Calculated properties

Q: What does hybrid DFT (HSE06) give for the (11-20) surface plane of lithium gold hydride (LiAuH2) in R-3m (14.1 Å thick) (remark: doubtful: the k-points may have missed a band edge, or a crossing of bands)?
A: The E_vac − E_CBM is 3.72 eV.

Task: estimate the hybrid DFT (HSE06) result for a Ga dopant on a Ti site in calcium titanium oxide (CaTi2O4) in Cmcm (1 out of 12) (remark: doubtful: the cell isn't fully relaxed).
Answer: ΔE_sub 3.40 eV

Q: What does PET-MAD-S 1.6 (machine-learned potential) give for the Zr-Cu-Sn compound ZrCuSn in P-6m2?
A: The second-order elastic constant C44 is 69.17 GPa, the Poisson's ratio (Voigt–Reuss–Hill average) is 0.282, the longitudinal acoustic velocity (polycrystalline average) is 4.745 km s⁻¹, the isotropic aggregate V_S is 2.615 km s⁻¹ and the Debye temperature (elastic) is 326.0 K.

Experiment gives bulk C (diamond II, Fd-3m) a band gap of 5.47 eV.
Task: estimate the SCC-DFTB+LJ (tight binding) result for the (111) surface plane of diamond (C) (H-passivated thin film, t = 6.2 Å).
Answer: calculated energy gap 7.71 eV

Q: What does MACE-MPA-0 (machine-learned potential) give for the Au-Ag-Cu-In compound AuAgCuIn3 in C2/m?
A: The lowest optical phonon frequency at Γ (imaginary shown as negative) is 16.38 1/cm.

Task: estimate the DFT (PBEsol) result for hafnium palladium silicide (HfPdSi2) in Pmc2_1.
Answer: average DOS within approximately ±0.2 eV of the Fermi level 0.497 states/eV per atom

When KMnCl3 (orthorhombic, Pnma) is measured, the ordered moment is 3.78 μB (for Mn, 1.4 K).
Q: What does hybrid DFT (HSE06) give for potassium manganese chloride (KMnCl3) in P2_1/m (remark: not the ground state)?
A: The highest spin moment of any atom is 4.508 Bohr magnetons.

Task: estimate the vdW-DF-C09 result for the PdTl2Br2Cl4 (100) surface in I4/mmm (13.9 Å thick).
Answer: calculated energy gap 0.60 eV